First-principles data

crystal; symmetry; system; functional; volume per atom [Å³ per atom]
tetragonal Mo3Cr2; P4/mmm; -; r2SCAN; 14.0
hexagonal Kr; P6_3/mmc; -1% uniaxial strain along [1-100]; HSE06+D3; 55.5
tetragonal CdAs2; I4_122; -; WC; 25.0
tetragonal SrMgAg5; I-4m2; +1% biaxial strain in the (001) plane; HSE06; 21.6
monoclinic Si2H7NS; Cc; -; rVV10; 12.3
tetragonal HgInGa4S8; P-42m; -; PBEsol; 22.7
orthorhombic Ag2CuPS4; Fmm2; -; PBEsol; 19.3
Sc2CrAu9; P4/mmm; -; r2SCAN; 17.9
Ta2GaC MAX phase; -; +1.5% uniaxial strain along [1-100]; MACE-MPA-0 (machine-learned potential); 14.5
tetragonal Sr2PdAg; P4/mmm; -; HSE06; 28.6
orthorhombic Pb3MgHg2Te6; Cmmm; at 4 GPa; PBEsol; 28.1
monoclinic In2SeS; P2/m; -; AM05; 25.3